{"compound": "BaZnOS", "space_group": "Pca21", "system": "(110) surface, 10.2 Å film", "method": "GAM", "calculated band gap [eV]": 2.2, "experiment": "bulk BaZnOS (orthorhombic): band gap = 3.9 eV"}